reaction Si3H8* → SiH3SiH2* + SiH3* on Ni-terminated δ-Ni2Si(100) (axes b < a < c) precovered with 13.4 Si per nm², 1.05 nm² cell | RPBE//rev-vdW-DF2 (remark: not checked against measurements; the surface itself rearranges) | ΔE_r (each adsorbed species calculated separately): -1.51 eV
gallium zinc oxide (amorphous, 5 Ga per 1 Zn), Ga atom (bonded to 4 O at 1.83 to 1.84 Å), defect-free, quenched sample 6 | DFT-r2SCAN (remark: such values missed their lab check; a learned potential made the glass) | ⁷¹Ga C_Q: 11.9 MHz | EFG asymmetry parameter η: 0.65
ZrSiO4 (space group I41/amd), N migration by the interstitial mechanism, path: the lowest for long-range travel, charge -3 | DFT-PBEsol (remark: a rival form or path lies close; not checked against measurements) | ΔV_m (> 0 if the migration barrier rises under compression): -5.0 Å^3 | dE_m/dε for in-plane biaxial strain, (001) plane (ε > 0 in tension): 129 meV/% | lower limit over orientations of the slope of hopping barrier versus tensile strain, uniaxial loading along [100]: 58 meV/% | maximum strain derivative of the migration barrier over orientations, uniaxial stress along [100] (tensile strain positive): 64 meV/%
bare W(110) following iodine adsorption, 4.7 × 10¹⁴ cm⁻² I added, reaction I(g) → I(surface), 0.85 nm² cell | RPBE//r2SCAN+rVV10 (remark: r2SCAN+rVV10 missed its lab check) | average reaction energy from zero to this coverage: -2.90 eV
reaction ScCp2Cl* → ScCp2* + Cl* on Al/Sc-terminated Al3Sc(111) precovered with 10.3 H per nm², 2.03 nm² cell | rev-vdW-DF2 | length of the breaking Sc-Cl bond in the transition state: 3.32 Å | magnitude of the TS imaginary frequency with the slab atoms held fixed: 58 cm-1 | net atomic Bader charges summed over the adsorbate in the transition state: -0.24 e | ZPE correction to the forward barrier: -0.01 eV
amorphous LaAlO3, one Kr atom, at one cell's bottleneck, in a ring of 5 Al and 5 O atoms, centred 1.62 Å from the nearest atom of the undisturbed glass, closest contact Kr to O 2.56 Å | rev-vdW-DF2 on r2SCAN+rVV10 geometries (remark: not checked against measurements; a learned potential made the glass; bonds of the glass change; a lower path may be missing) | bottleneck energy of the easiest permeation path through the glass, relative to the permeant in vacuum: 4.27 eV
reaction Ir(MeCp)(cod)* → Ir(cyclo[CCH2CH2CHCHCH2CH2CH])(MeCp)* + H* on Ir(111) precovered with 7.4 O per nm², 1.61 nm² cell, cod: 1,5-cyclooctadiene | optB88-vdW//rev-vdW-DF2 (remark: the same calculation in rev-vdW-DF2 missed its lab check on clean surfaces' barriers; any barrier to entering the layer is left out) | E_a,app (from the gas-phase reactant): -0.09 eV
AlZr (space group Cmcm, no. 63), one added atom of zirconium, having taken the site of one Al, which it pushed off | PBEsol + dilute-defect thermodynamics (remark: not checked against measurements; may depend on the cell's size) | low-temperature effective formation energy at exact stoichiometry: 3.38 eV
monoclinic (P21/c) ZrO2 with Sn on 6.25% of the cation sites, clamped to the polar phase's (111) plane at +2% biaxial strain, in its own lowest orientation, one quasi-random Zr30Sn2O64 cell | r2SCAN+rVV10 | mass density: 6.114 g/cc | effective frequency of the polar phonons: 340 cm-1
clean α-Al2O3(0001) surface, surface Al atom (bonded to 3 O, and to Cl of the adsorbate; 0.5 Å above the adsorbate-free surface's top heavy atom; one of 2 alike) beside reacted SiCl2 (split into Si (on O) and 2 × Cl (on Al)), coverage 0.73 per nm² | r2SCAN+rVV10 (remark: other products may be lower) | shortest Al–O bond length: 1.72 Å | longest Al–O bond: 1.88 Å | Al–Cl bond length to the adsorbate: 2.11 Å
polar o-ZrO2 co-doped on the cation sublattice with Zn (6.25%) and W (6.25%), stress-free, one quasi-random Zr28Zn2W2O64 cell, lowest unconstrained path found for polarization reversal in 32 formula units | DFT (LDA) (remark: not checked against measurements) | energy barrier for polarization reversal: 15.7 meV per formula unit
anatase titanium dioxide (space group I41/amd, no. 141), F–N complex (F_{O}–N_{O}), charge 0, Cs symmetry | PBEsol at r2SCAN's lattice | interatomic distance d_N–Ti from the defect N, averaged over 3 adjacent Ti atoms: 1.903 Å | interatomic distance d_F–Ti from the defect F, averaged over 2 adjacent Ti atoms: 2.062 Å
GaInAs2, As primary knock-on atom (PKA), CuAu-ordered zinc blende structure, bonded to 2 Ga and 2 In, 144-atom cell at 0 K, kicked about 3° off [-1-1-1], 2° from pointing at a bonded neighbour, on a line that passes 0.1 Å from the In atom 2.6 Å ahead, one trajectory after a recoil of 11.9 eV | r2SCAN molecular dynamics | recoil atom kinetic energy after 62.01 fs: 2.08 eV | recoil atom kinetic energy after 91.34 fs: 0.99 eV | recoil atom kinetic energy after 134.36 fs: 0.41 eV | recoil atom kinetic energy after 201.86 fs: 0.02 eV | recoil atom kinetic energy after 306.86 fs: 0.42 eV | recoil atom kinetic energy after 451.32 fs: 0.04 eV
adsorbed layer of NH3 on Al-terminated Ni2Al3(10-11), 1.21 nm² cell | harmonic free energies on optB88-vdW//rev-vdW-DF2 (remark: not checked against measurements; rough, and ignores reactions) | coverage in equilibrium with 10 Pa of NH3 at 200 °C: 0.0 per nm² | coverage in equilibrium with 10 Pa of NH3 at 300 °C: 0.0 per nm² | coverage in equilibrium with 10 Pa of NH3 at 400 °C: 0.0 per nm²
HfF4(100) surface, ligand transfer F* + HI → I* + HF, which hands I to a top Hf atom (originally bonded to 6 F), 1.52 nm² cell | transition-state theory on RPBE//r2SCAN+rVV10 (remark: r2SCAN+rVV10 missed its lab check on barriers; a lower path may exist) | log10(rate/s⁻¹) per free site, from the gas at 1 Torr and 150 °C: -6.3 | log10(rate/s⁻¹) per free site, from the gas at 1 Torr and 250 °C: -4.7 | log10(rate/s⁻¹) per free site, from the gas at 1 Torr and 350 °C: -3.6
bare m-ZrO2(-111) surface, F atom (in F4W; bonded to W; one of 2 alike) of the adsorbed product of the step WF5* → WF4* + F* (earlier: WF6 dissociates at its bond to F), coverage 0.75 per nm² | HSE06 ΔSCF on r2SCAN+rVV10 geometries (remark: its lab check passed, but had no case like this; the product may have lower forms) | F 1s BE (vs. E_vac of the adsorbate-free surface, one-point calibration to experiment): 690.67 eV
gallium zinc oxide (amorphous, 2 Ga per 1 Zn), O atom (bonded to 3 Ga; 2.78 Å from the defect) at interstitial H (charge -1; as H on metal; nearest metals Zn at 1.7 Å, Ga at 1.7 Å, Ga at 2.8 Å, Ga at 3.0 Å and Ga at 3.4 Å) | LAK on r2SCAN geometries (remark: such values missed their lab check; a learned potential made the glass; usually not the lowest form at this charge) | oxygen-17 quadrupolar coupling C_Q: 5.62 MHz
the aqueous cleavage of the Ge-O bond of Ge(OH)F2-OSiH3 (a cluster model of SiGe's oxide) by HF2⁻, 3 further explicit waters, etchant at 1 mol/L, associative path | ωB97M-V/C-PCM//B3LYP-D4 (remark: this method missed its lab check) | complexation free energy at 25 °C (reactant complex minus separated reactants): 19.3 kJ mol⁻¹ | G_rel of the 1st intermediate (adduct, T = 25 °C, referenced to separated reactants): -38.2 kJ mol⁻¹ | Gibbs free energy of TS2 (Ge–F bond formation with H transfer) relative to the separated reactants at 25 °C: -17.8 kJ mol⁻¹ | free energy of intermediate 2 (an adduct) with respect to the isolated reactants at 25 °C: -38.5 kJ mol⁻¹ | Gibbs energy ΔG at 25 °C of the third intermediate (an adduct) referenced to infinitely separated reactants: -54.2 kJ mol⁻¹ | Gibbs free energy of the fourth transition state (Ge-O bond cleavage) relative to the separated reactants at 25 °C: -27.4 kJ mol⁻¹
product complex of the gas-phase ligand exchange PtH(CH3)2Cp + AlH3 → PtH2(CH3)Cp + AlH2(CH3), singlet | ωB97X-D3(BJ) | Pt–C distance (bond broken in the reaction): 3.93 Å | Pt-C Mayer bond order (bond broken by the reaction): 0.00 | Al–H distance (bond broken in the reaction): 2.09 Å | Al-H Mayer bond order (bond broken by the reaction): 0.16 | Pt–H distance (bond formed in the reaction): 1.56 Å | Mayer bond order (MBO) of the Pt–H bond created during the reaction: 0.70
pristine (10-10) surface of wurtzite ZnO, ordered monolayer of the carboxylic acid C7H5F9O2 (R-COOH → RCOO* + H*, R = 1H,1H,2H,2H-perfluorohexyl, H* on a surface anion), 2.39 molecules per nm², 2 per cell | rev-vdW-DF2 (remark: this kind of calculation missed its lab check) | d_SAM (top uncoated-surface atom to top adsorbate atom, excl. H): 7.4 Å
bare Cu2O(111), C atom (in C3H7Cl2Si; bonded to 2 H, C and Si) of reacted Si(nPr)Cl3 (split into C3H7Cl2Si (on Cu and O) and Cl (on Cu)), coverage 0.81 per nm² | HSE06 ΔSCF on r2SCAN+rVV10 geometries (remark: not checked against measurements; another termination may be more stable; the surface is metastable, as it has a lower form; includes a rearrangement of the slab; other products may be lower) | core-level C 1s binding-energy shift (relative to C bonded to 2 H, C and Si in gaseous Si(nPr)Cl3): -0.58 eV
amorphous SiO2 surface with 4.1 OH nm⁻², etch step (*O)SiF3 + HF(g) + NH3(g) → *OH + NH3(g) + SiF4(g) (HF breaking the last Si-O back bond, with NH3 as the proton's relay; once the site has reacted with 1 HF), at a site where one Si atom starts bonded to F at 1.56, F at 1.57, F at 1.57, O at 1.59 Å, 1.45 nm² cell | r2SCAN+rVV10 (remark: this method missed its lab check on barriers; a barrierless path may exist; a better way to the gas may need less; a higher saddle may lie on the way; one patch of a glass that a learned potential made; one site of one small amorphous model; the saddle covers only a later part of the step; the surface is metastable, as it has a lower form) | max_(i<j) (E_j − E_i) along the reaction path, including desorption: 1.72 eV
CH3O adsorbed on the Ru(0001) surface precovered with 11.8 × 10^14 F atoms/cm², 1.02 nm² cell | RPBE//rev-vdW-DF2 (remark: the same calculation in rev-vdW-DF2 missed its lab check on clean surfaces) | energy of formation from CH4(g), H2O(g) and H2(g): 1.89 eV | coverage-induced change in adsorption energy from the clean surface (positive if weaker): 0.71 eV
β-Si3N4(0001) surface with 6.0 NH2 groups and 6.0 NH groups per nm², etch step (*N)2Si(OH)2 + HF(g) → (*N)SiF(OH)2 + *NH (HF breaking the Si-N back bond; once the site has reacted with 1 H2O; the site also has a dative bond to *NH2), 1.50 nm² cell | transition-state theory on r2SCAN+rVV10 (remark: this method missed its lab check on barriers; a higher saddle may lie on the way; a lower path may exist; includes the relief of any strain from the step before) | log10(r/s⁻¹) for barrier crossing per vacant site from the gas at 1 Torr and 250 °C: -0.8 | log10(r/s⁻¹) for barrier crossing per vacant site from the gas at 1 Torr and 600 °C: 0.6 | log10 of the forward rate constant (s⁻¹) at 25 °C, starting from the adsorbed reactant: -7.1 | log10 of the forward rate constant (s⁻¹) at 250 °C, starting from the adsorbed reactant: 1.4 | log10 of the forward rate constant (s⁻¹) at 600 °C, starting from the adsorbed reactant: 5.9
gas-phase dissociative ionization e⁻ + SnH2(NMe2) → SnH2 + NMe2⁺ (rearranged) + 2 e⁻ | PBE0-D3(BJ)//ωB97X-D3(BJ) (remark: not checked against measurements) | 0 K thermochemical threshold energy: 7.48 eV
HZO (space group Pc, no. 7), F–Si complex (F_{O}–Si_{Hf}), polar orthorhombic phase, Hf and Zr in alternate (001) planes, charge 0, spin 1/2, on the O site with 2 Hf and 1 Zr at a mean 2.11 Å, about C1 symmetry, nucleus: O with 1 Si at 1.72 Å, 2 Zr at 2.28 to 2.30 Å and 1 Hf at 2.34 Å, 1.72 Å from the atom with the most spin | r2SCAN on HSE06 geometries (remark: this charge is never the stable one) | electric quadrupole interaction constant eQV_zz/h of O-17: -2.86 MHz | Voronoi atomic spin population ρ: 0.051 electrons
initially bare GaN(10-10), after replacing 2 N by 3 O at 3.0 places per nm², reaction 2 N(surface) + 3/2 O2(g) → 3 O(surface) + N2(g), 0.99 nm² cell | r2SCAN+rVV10 (remark: not checked against measurements) | average reaction energy from zero to this coverage: -8.55 eV
indium zinc oxide (amorphous, 2 In per 1 Zn), Zn atom (bonded to 4 O; 3.88 Å from the defect) at interstitial H (charge -1; as a hydroxyl; nearest metals In at 2.4 Å, In at 2.7 Å, In at 2.7 Å, In at 3.3 Å and In at 3.4 Å) | DFT-r2SCAN (remark: such values missed their lab check; a learned potential made the glass; it may ionize in a larger cell; metals trap two of the electrons, and in HSE06 such forms are almost never as stable as charge +1) | C_Q (e²qQ/h) of ⁶⁷Zn: 18.7 MHz | EFG asymmetry parameter η: 0.77
4H-silicon carbide (space group P63mc, no. 186), S–N complex (S_{C}–N_{i}), on the hexagonal site of C, net spin 1 μB at charge 0 and 0 μB at charge -1, in a metastable form at charge -1 | DFT-r2SCAN (remark: one charge is never the lowest (negative U); one charge would lose its carrier to a band; this method missed its lab check) | (-1/0) thermodynamic transition level above the valence band edge: 2.69 eV | (-1/0) thermodynamic transition level below the conduction band edge: -0.08 eV
Al on the Ru site at the coincidence interface between RuAl(110) and O-terminated α-quartz SiO2(0001), one antisite atom per 1.26 nm², matched at 10:6 surface cells, rotated by 0°, SiO2 strained by 1.1% and -1% | RPBE (remark: the same calculation in r2SCAN missed its lab check; an idealized interface, with no sites tried inside the SiO2; the partner has distorted; the host has moments that may be an artifact; the interface was relaxed in a higher electronic state; the conductor would break within itself first; the fracture surfaces are metastable; the bare oxygen-rich face may have a lower form) | Rice–Wang cohesion change ΔW_sep per antisite atom on the RuAl fracture surface (negative means embrittling, positive means strengthening): 0.40 eV
zinc-blende gallium phosphide, Zn–vacancy complex (Zn_{Ga}–Vac_{P}), in its lowest form at each charge | DD-r2SCAN (remark: not checked against measurements) | P_min (q = 0), lowest principal value of the elastic dipole tensor P_ij (P > 0 for expansion): -10.3 eV | intermediate eigenvalue of the elastic dipole tensor in charge state 0 (positive for lattice expansion): -2.5 eV | largest principal value of the elastic dipole tensor in charge state 0 (positive for lattice expansion): -1.6 eV
hydroxylated m-HfO2(-111) (2.3 terminal OH nm⁻², 2.3 bridging OH nm⁻²), reaction O-H* + SiMe3(NHSiMe3) → O-SiMe3* + SiMe3(NH2) (first ligand exchange), 1.31 nm² cell | HSE06-D3(BJ)//r2SCAN+rVV10 (remark: not checked against measurements; other bonds change too) | E_rxn (separated products vs. separated reactants): -1.00 eV | reaction energy from separated reactants to adsorbed products, before desorption: -2.41 eV | desorption energy E_des (gaseous product): 1.41 eV